Q: What does r2SCAN give for an O atom (bonded to 2 In and 1 Ga; 3.86 Å from the defect) at an O vacancy holding two H (charge +2; as one H on metal and a hydroxyl; the missing O was bonded to 2 Ga and 1 Zn; nearest metals Ga at 1.8 Å, Ga at 1.9 Å, Zn at 2.5 Å, Zn at 3.9 Å and Ga at 3.9 Å) in non-crystalline InGaZnO4 (remark: such values missed their lab check; a learned potential made the glass)?
A: The nuclear quadrupole coupling constant C_Q of ¹⁷O is 5.41 MHz and the EFG asymmetry parameter η is 0.27.